DFT results

formula & symmetry & method & refractive index at long wavelengths & electronic permittivity & refractive index at 589 nm & onset of direct absorption at 1 per μm [eV] & calculated onset above band gap [eV] & onset of direct absorption at 10 per μm [eV] \\
\hline
Ba$_2$ScOsO$_6$ & Fm$\bar{3}$m, cubic & r2SCAN shifted to the HSE06 gap & 2.32 & 5.37 & 2.53 & 2.68 & 0.98 & 2.78 \\